Calculated properties

1. initially clean Ge(100)-p(2×2) with buckled dimers after adsorption of 9.4 H atoms per nm², 1.28 nm² cell: r2SCAN+rVV10 (remark: a rebuilt layer, which a real surface needn't reach; from a provisional projection) initial-state average ICOHP of the back bonds to Ge left unbroken, for surface Ge that gains 1 added H neighbors -4.86 eV, final-state average ICOHP of the unbroken back bonds to Ge of surface Ge atoms having 1 added H neighbors -5.08 eV
2. Si0.5Ge0.5(100)-(2×1), with one Cl on each dimer atom, after replacing 6.5 Cl per nm² by F, 1.23 nm² cell: r2SCAN+rVV10 (remark: a rebuilt layer, which a real surface needn't reach; from a provisional projection; one random arrangement of the alloy) ⟨ICOHP⟩ of intact Si–Ge back bonds before modification (lifted surface Si bearing 3 added F) -4.80 eV, ⟨ICOHP⟩ of intact Si–Ge back bonds after modification (lifted surface Si carrying 3 added F) -6.26 eV